Simulation summary

## gas-phase dissociation BMe(OH2)⁺ → B(OH2) + CH3⁺
ωB97M-V//ωB97X-D3(BJ) results
remark: not checked against measurements
dissociation energy at 0 K: 7.23 eV

## gas-phase dissociation SnCl3(NHMe)⁻ → SnCl2(NHMe)⁻ + Cl
ωB97M-V//ωB97X-D3(BJ) results
remark: not checked against measurements
dissociation energy at 0 K: 2.23 eV

## the gas-phase dissociation S2F10⁻ → SF5⁻ + SF5, parent molecule: disulfur decafluoride
ωB97M-V//ωB97X-D3(BJ) results
remark: not checked against measurements
dissociation energy at 0 K: 0.80 eV

## the gas-phase dissociation SiCl(NH2)3⁻ (in loosely held pieces) → SiCl(NH2)2 + NH2⁻
ωB97M-V//ωB97X-D3(BJ) results
remark: not checked against measurements; the ion is at best metastable
dissociation energy at 0 K: 3.23 eV

## gas-phase dissociation TiCl3(OtBu)⁻ → TiCl3 + OtBu⁻
ωB97M-V//ωB97X-D3(BJ) results
remark: not checked against measurements
dissociation energy at 0 K: 4.63 eV

## the gas-phase dissociation SbH2I⁻ → SbHI + H⁻
ωB97M-V//ωB97X-D3(BJ) results
remark: not checked against measurements
dissociation energy at 0 K: 3.24 eV

## the gas-phase dissociation InH3(NH3)⁻ (in loosely held pieces) → InH2(NH3)⁻ (as loosely held pieces) + H
ωB97M-V//ωB97X-D3(BJ) results
remark: not checked against measurements
dissociation energy at 0 K: 2.18 eV

## the gas-phase dissociation MoO2Cl(OH)⁺ → MoO2(OH)⁺ + Cl
ωB97M-V//ωB97X-D3(BJ) results
remark: not checked against measurements
dissociation energy at 0 K: 1.97 eV

## gas-phase dissociation Ru(CNMe)⁻ → Ru + CNMe⁻ (as loosely held pieces), CNMe: methyl isocyanide
ωB97M-V//ωB97X-D3(BJ) results
remark: not checked against measurements; unsure, as CCSD(T) disagrees; an atom's spin-orbit lowering may be too small
dissociation energy at 0 K: 2.62 eV

## gas-phase dissociation InH3(NMe3)⁻ (in loosely held pieces) → InH2(NMe3) + H⁻
ωB97M-V//ωB97X-D3(BJ) results
remark: not checked against measurements; the ion is at best metastable; a dipole-bound anion wouldn't show in this basis
dissociation energy at 0 K: 2.21 eV

## fragmentation pathway [SiH2ClI]⁺ → SiH2I + [Cl]⁺ (gas phase)
ωB97M-V//ωB97X-D3(BJ) results
remark: not checked against measurements
dissociation energy at 0 K: 7.98 eV

## the gas-phase dissociation GeHBr2⁻ → GeBr2 + H⁻
ωB97M-V//ωB97X-D3(BJ) results
remark: not checked against measurements
dissociation energy at 0 K: 3.70 eV